Compound & Case & Functional & Remark & Initial-state Zr 3d core-level binding energy shift relative to the pristine crystal for an atom 2.8 Å from the defect center [eV] & Initial-state Zr 3d core-level binding energy shift relative to the pristine crystal for an atom 3.1 Å from the defect center [eV] & Initial-state Zr 3d core-level binding energy shift relative to the pristine crystal for an atom 4.1 Å from the defect center [eV] \\
\hline
monoclinic ZrO2 & complex of a hydrogen interstitial and an yttrium-for-zirconium substitution, net charge 0 e & r2SCAN & such values missed their lab check, which had only other elements & 0.10 & 0.15 & 0.02 \\